Calculated properties

Calculations on ordered Cd0.25Hg0.25Zn0.5Se (#111) (using the CdHgZn2S4 cell parameters) with vdW-DF-cx (remark: without LO-TO splitting) yield a top zone-centre optical mode of 281 1/cm. Calculations on Sn2Pb3Si3 (#35) (+0.5% (001) biaxial strain) with r2SCAN meta-GGA (remark: without LO-TO splitting) yield a top zone-centre optical mode of 364 1/cm. With r2SCAN meta-GGA, we obtain for VAl5 (#182) (remark: without LO-TO splitting) a top zone-centre optical mode of 425 1/cm. Calculations on Cu2ZnSnSe2Te2 (#42) with GGA-PBEsol (remark: without LO-TO splitting) yield a top zone-centre optical mode of 205 1/cm. With GGA-PBEsol, we obtain for LuO3 (#63) (-1% (001) biaxial strain) (remark: without LO-TO splitting) a top zone-centre optical mode of 1177 1/cm. With GGA-PBEsol, we obtain for Zr2Au4ZnAl (#164) (remark: without LO-TO splitting) a top zone-centre optical mode of 282 1/cm. With r2SCAN meta-GGA, we obtain for Ru7Pd (#229) (using the Fe7Pd cell parameters) (remark: without LO-TO splitting) a top zone-centre optical mode of 328 1/cm. Calculations on ordered SrZn2In0.5Ga0.5Ge (#38) (using the Sr2Zn4AlGaGe2 cell parameters) with GGA-PBEsol (remark: without LO-TO splitting) yield a top zone-centre optical mode of 250 1/cm. With PET-OMAD-S (machine-learned potential), we obtain for Cu2CdSnS2Se2 (#5) (+1.5% (001) biaxial strain) (remark: without LO-TO splitting) a top zone-centre optical mode of 306 1/cm. With GGA-PBEsol, we obtain for In2AlGaB2N6 (P1) (at 1.5 GPa) (remark: without LO-TO splitting) a top zone-centre optical mode of 1283 1/cm. With HSEsol, we obtain for YPt3P (#99) (-3% (001) biaxial strain) (remark: without LO-TO splitting) a top zone-centre optical mode of 473 1/cm. With HSE06 hybrid DFT, we obtain for SrRh3Ga2 (#191) (remark: without LO-TO splitting) a top zone-centre optical mode of 277 1/cm. With HSE06 hybrid DFT, we obtain for RaPdBr6 (#166) (remark: without LO-TO splitting) a top zone-centre optical mode of 248 1/cm. Calculations on LiBa4AuC2O10 (#121) with MACE-MPA-0 (machine-learned potential) (remark: without LO-TO splitting) yield a top zone-centre optical mode of 1377 1/cm. Calculations on CsKAg2ZrS4 (#3) (+2.4% (010) biaxial strain) with GGA-PBEsol (remark: without LO-TO splitting) yield a top zone-centre optical mode of 369 1/cm. With GGA-PBEsol, we obtain for MgCd5S4Te2 (#1) (remark: without LO-TO splitting) a top zone-centre optical mode of 331 1/cm. With GGA-PBEsol, we obtain for LiTlCd2F4Cl2 (I4mm) (at 1 GPa) (remark: without LO-TO splitting) a top zone-centre optical mode of 450 1/cm. With SevenNet-0+D3(BJ) (machine-learned potential), we obtain for Bi2OSe2 (#12) (using the Bi2OS2 cell parameters) (remark: without LO-TO splitting) a top zone-centre optical mode of 463 1/cm. Calculations on CuSc2O (R3m) with HSE06 hybrid DFT (remark: without LO-TO splitting) yield a top zone-centre optical mode of 353 1/cm. With PET-OMat-S (machine-learned potential), we obtain for BeAl2SiAs4 (#121) (remark: without LO-TO splitting) a top zone-centre optical mode of 506 1/cm. With HSE12, we obtain for Ag5Sn (#155) (remark: without LO-TO splitting) a top zone-centre optical mode of 154 1/cm. With HSE06 hybrid DFT, we obtain for LaRu2GeP (#107) (remark: without LO-TO splitting) a top zone-centre optical mode of 364 1/cm. Calculations on K3Ta2BiO9 (#164) (+0.75% (0001) biaxial strain) with HSE06 hybrid DFT (remark: without LO-TO splitting) yield a top zone-centre optical mode of 884 1/cm. With GGA-PBEsol, we obtain for Rb3ClBr2 (#164) (under an applied pressure of 0.5 GPa) (remark: without LO-TO splitting) a top zone-centre optical mode of 140 1/cm.